{"formula": "gaseous Mo(CO)4(py)", "case": "name: tetracarbonyl(pyridine)molybdenum", "xc": "ωB97X-D3(BJ)", "shortest center-to-ligand Mo-C distance [Å]": 1.920, "longest Mo–C distance from the central atom to a ligand [Å]": 2.041, "r(Mo-N) [Å]": 2.275, "smallest ∠(C–Mo–C) [degrees]": 87, "largest C–Mo–C bond angle [degrees]": 173, "minimum C-Mo-N angle [degrees]": 93}